1. wurtzite AlN with 16.7% Sc on the cation sublattice, the Sc atoms occupying only every other basal plane, Al40Sc8N48 periodic cell, no epitaxial constraint, relaxed lattice: r²SCAN+rVV10 volume per cation site 21.92 Å³, c/a ratio 1.578, mean internal parameter u 0.3858
2. atomic Cl adsorbed on Al-terminated θ-CuAl2(001) precovered with 9.6 Cl per nm², lateral cell area: 1.46 nm²: optB88-vdW//rev-vdW-DF2 (remark: the same calculation in rev-vdW-DF2 missed its lab check on clean surfaces; the surface itself rearranges; an adsorbed state may be short-lived; the layer has a lower arrangement that the search missed; may include a further rebuilding of the surface) adsorption energy (negative if bound) -3.53 eV, change in adsorption energy from the clean surface (positive if weaker) 0.40 eV
3. amorphous In-Ga-O with In:Ga = 3:1, defectless: HSE06 on r²SCAN geometries (remark: such values missed their lab check; a learned potential made the glass) mean size of the quadrupole coupling C_Q of ⁷¹Ga (highest of 4 quenched samples) 18.2 MHz, scatter (1σ) of the mean size of the quadrupole coupling C_Q of ⁷¹Ga (over 4 quenched samples) 1.2 MHz
4. reaction Rh(C2H4)2(acac)* → Rh(CH3C(O)CHC(CH2)O)(C2H4)2* + H* on Rh(211), acac: acetylacetonate: rev-vdW-DF2 (remark: this method missed its lab check) activation barrier from the adsorbed reactant 0.34 eV, energy of the transition state relative to the gas-phase reactant -2.42 eV
5. amorphous In-Ga-O with In:Ga = 1:1, O atom (bonded to 3 In and 1 Ga; 3.45 Å from the defect) at interstitial H (charge +1; as a hydroxyl; nearest metals Ga at 2.4 Å, In at 2.6 Å, Ga at 2.9 Å, In at 3.0 Å and In at 3.2 Å): DFT (r2SCAN) (remark: not checked against measurements; a learned potential made the glass; without the cell's charged background, about 0.2 eV higher per unit of positive charge; with the core hole its sign may differ) initial-state O 1s binding-energy shift (relative to its element's mean in the defect-free film) 0.10 eV, initial-state O 1s binding-energy shift (relative to the same atom without the defect) -0.02 eV
6. gas-phase reaction SeH(CF3) → SeH + CF3: a collision-limit estimate on CCSD(T)//PBE0-D3(BJ) (remark: not checked against measurements) log10 of an upper bound on the high-pressure rate constant in s⁻¹ (200 °C) -12.0, log10 of an upper bound on the high-pressure rate constant in s⁻¹ (300 °C) -6.9, log10 of an upper bound on the high-pressure rate constant in s⁻¹ (400 °C) -3.3
7. unpassivated clean InN(10-10) surface, reaction Mg (adatom) + In (top layer) → Mg (top layer) + In (adatom) (an adatom's exchange into the top layer), lateral cell area of 1.61 nm²: rev-vdW-DF2//r²SCAN+rVV10 (remark: not checked against measurements) activation barrier 0.83 eV, reverse barrier (from an intermediate) 1.71 eV
8. Si(100)-(2×1), with one H on each dimer atom, reaction Si-H* + Ti(NMe2)4 → Si-Ti(NMe2)3* + HNMe2 (ligand exchange on a hydrogen-ended surface), 1.18 nm² cell: HSE06-D3(BJ)//r²SCAN+rVV10 (remark: not checked against measurements; a lower path may exist) activation barrier (from the adsorbed state) 0.58 eV, transition-state energy (relative to the separated reactants) -0.19 eV, reverse barrier (from the adsorbed products) 0.34 eV, overall barrier (largest rise from any state to a later one, desorption included) 0.58 eV
9. bare ruthenium(0001), reaction HfCp(NMe2)3 → C11H22HfN3* + H* (by C-H scission; HfCp(NMe2)3 = (cyclopentadienyl)tris(dimethylamido)hafnium) at a full inhibitor layer of methanesulfonic acid (bound by MeSO3H → CH3SO3* + ½ H2; 5.7 per nm²), less one molecule per cell,, cell footprint 1.57 nm², gas pressure set to 10 Pa: transition-state theory on rev-vdW-DF2//r²SCAN+rVV10 (remark: not checked against measurements; a product has no bond to the surface, and might desorb; the inhibitors move aside, over an unknown barrier; with estimated vibrations) log10 of the reverse rate constant in s⁻¹ (250 °C) -1.7
10. a-Si3N4 with an areal density of 4.3 per nm² for NH2 and 4.3 per nm² for NH, reaction N-H* + MoO2Cl2 → N-MoO2Cl* + HCl at a full inhibitor layer of 1,2-ethanedithiol (bound by ethanedithiol + NH2* → C2H5S2* + NH3; 3.4 per nm²), less one molecule per cell,, slab cell with a surface area of 1.16 nm²: r²SCAN+rVV10 (remark: not checked against measurements; an unconfirmed saddle; its edge-sharing tetrahedra may be unusually reactive; one patch of a glass that a learned potential made; the reference layer relaxed to a lower form; the slab has a lower form) transition-state energy (relative to the separated reactants) 0.15 eV, activation barrier (from the adsorbed state) 0.98 eV
11. the reaction CH2CHCHCHCHCHCC* + O* → CHCHCHCHCHCHCC* + OH* on Cu(111): optB88-vdW//rev-vdW-DF2 (remark: not checked against measurements) reaction energy (each species adsorbed separately) 0.21 eV
12. clean GaN(10-10) surface with an adsorbed Al_4 cluster, adsorption only, no surface reaction: DFT (PBEsol) (remark: the same calculation in r2SCAN+rVV10 missed its lab check) energy of the heaped or upright form less the flat-lying form 1.76 eV
13. CsCl-type RhBe, geometry optimized at the r²SCAN level: LAK + Boltzmann transport with a constant mean free path (remark: the same calculation in r2SCAN missed its lab check) apparent carrier density from the size of the mean Hall coefficient at 295 K 4.39 ×10²² cm⁻³, Hall mobility at 295 K per nm of mean free path 2.52 cm²/(V s)
14. N on O's site in amorphous In-Ga-Zn oxide (In:Ga:Zn = 10:1:1), at an O site originally bonded to In at 2.08 Å, Zn at 2.09 Å, In at 2.11 Å, In at 2.52 Å: DFT (r2SCAN) (remark: a learned potential made the glass; not checked against measurements, and a related check on crystals missed; one site in one model; may include the glass's own relaxation) transition level above valence band (+1/-1) 0.68 eV
15. acid dissociation C2H4N3⁺ ⇌ C2H3N3 + H⁺ in water, ligand, in any protonation state: 1,2,3-triazole: LC-ωPBE-D3(BJ)/SMD//B3LYP-D4 with no outer waters and a literature proton hydration energy (remark: the same calculation in ωB97M-V/SMD missed its lab check; the method's mean absolute error on like measurements is 3.8 log units) pKa at 25 °C 0.8
16. aqueous-phase oxidation of SiH2(GeH3)-GeH3 (a cluster representing SiGe) at the Si-Ge bond by the ClO⁻ ion, multistep oxidation in 1 M etchant with 3 extra explicit solvent waters: ωB97M-V/SMD//B3LYP-D4 (remark: this method missed its lab check; ωB97M-V's barriers for Ge and SiGe are far above those from measured etch rates) gas-phase electronic part of the Gibbs energy barrier at 25 °C -64.5 kJ/mol, continuum solvation part of the Gibbs energy barrier at 25 °C 62.7 kJ/mol, zero-point part of the Gibbs energy barrier at 25 °C 7.3 kJ/mol, thermal enthalpy part of the Gibbs energy barrier at 25 °C -0.4 kJ/mol, entropic (-TΔS) part of the Gibbs energy barrier at 25 °C 55.3 kJ/mol